compound & symmetry & case & theory & remark & result \\
\hline
Li$_3$CeSb$_2$ & P$\bar{3}$m1 & (10$\bar{1}$0) face, t$_{film}$ = 3.9 Å & PET-OMat-S (machine-learned potential) & - & surface formation energy 0.78 J/m2 \\
MgPt$_2$Si$_2$ & C2/m & - & rVV10 & doubtful: it includes the strain energy of another functional's geometry & ΔE$_f$ -0.58 eV per atom \\
Fe$_4$CoGa$_2$ & R$\bar{3}$m & (0001) face, t$_{film}$ = 5.8 Å & HSE06 hybrid DFT & doubtful: it includes the strain energy of another functional's geometry & surface formation energy 1.83 J/m2 \\
VPtGa & I4mm & - & PET-OMat-S (machine-learned potential) & - & ΔE$_f$ -0.44 eV per atom \\
SrCaAuP & Cm & - & r2SCAN meta-GGA & - & polycrystalline shear modulus in the Voigt-Reuss-Hill approximation 12.69 GPa; polycrystalline Young's modulus (Hill) 33.88 GPa; alloy formation enthalpy from the R3m parent compounds Sr$_2$AuP and Ca$_2$AuP 12.81 meV atom⁻¹; Poisson's ratio from the Hill-averaged bulk and shear moduli 0.336; polycrystalline longitudinal sound velocity 3.201 km s⁻¹; transverse wave speed c$_T$ in a polycrystalline solid 1.592 km s⁻¹ \\
CrRh$_7$ & Fm$\bar{3}$m & Mo on the Cr site, substitution level 1/4 & DFT (PBEsol) & - & mean density of states in a window of roughly ±0.4 eV centred on E$_F$ 1.163 states/eV per atom; spin polarization around the Fermi energy 13.78 %; largest atomic spin magnetic moment 2.220 Bohr magnetons \\
CuSbSnS$_4$ & Imma & neutral H interstitial defect, vs. pure elements, 28 atoms/cell & rMS-RPBEl & doubtful: it includes the strain energy of another functional's geometry & E$_{form}$ 0.61 eV \\
TaRu$_2$In & Fm$\bar{3}$m & (110) face, t$_{film}$ = 6.7 Å & r2SCAN meta-GGA & - & surface formation energy 2.31 J/m2 \\
Nb4MoGe3 & I4/mcm & (101) surface, 4.5 Å film & HISS & - & work function Φ 4.47 eV \\
Zr2VCo3 & R-3m & - & r2SCAN meta-GGA & - & ΔE$_f$ -0.23 eV per atom \\
Li$_4$CaSb$_2$ & R$\bar{3}$m & - & PBEsol+D3(BJ) & - & computed E$_g$ (direct) 1.597 eV \\
indium(III) bromide (InBr$_3$) & C2/m & sheet, 1 monolayer & HSE06+D3 & - & electron affinity 3.91 eV \\